DFT results

At the r2SCAN+rVV10 level, benzotriazole adsorbed on bare Mo(110) (coverage 0.89 per nm², intact) shows a shortest bond from adsorbate C to surface Mo of 2.19 Å, a shortest bond from adsorbate N to surface Mo of 2.18 Å, a largest change in N–N bond distance upon adsorption of 0.151 Å, a largest change in C–C bond distance upon adsorption of 0.080 Å and a largest C-N bond length change, adsorbed minus free molecule of 0.077 Å.